- Sr₃La₄O₉ (Cc), free holes: HSE06 with spin–orbit coupling S at carrier concentration 1e+18 cm⁻³ and T = 600 K 774 uV/K, S at carrier concentration 1e+19 cm⁻³ and T = 600 K 575 uV/K, S at carrier concentration 1e+20 cm⁻³ and T = 600 K 377 uV/K, S at carrier concentration 1e+21 cm⁻³ and T = 600 K 182 uV/K